formula, case, method, remark, "log10 of the rate constant of crossing the barrier in s⁻¹ (from the adsorbed state, 25 °C)", "log10 of the rate constant of crossing the barrier in s⁻¹ (from the adsorbed state, 250 °C)", "log10 of the rate constant of crossing the barrier in s⁻¹ (from the adsorbed state, 600 °C)"
amorphous SiO2 (4.1 OH/nm²), "etch step (*O)3SiF + HF(g) + HF(g) → (*O)2SiF2 + *OH + HF(g) (HF breaking the Si-O back bond, with a second HF as the proton's relay), initial Si site coordination: 1 F at 1.59 Å + 3 O at 1.60/1.62/1.63 Å, A_cell = 1.45 nm²", transition-state theory on HSE06-D3(BJ)//r2SCAN+rVV10, "r2SCAN+rVV10 missed its lab check on barriers; a higher saddle may lie on the way; one patch of a glass that a learned potential made; one site of one small amorphous model; the reference surface relaxed to a lower form; the surface is metastable, as it has a lower form", -6.9, 1.1, 5.4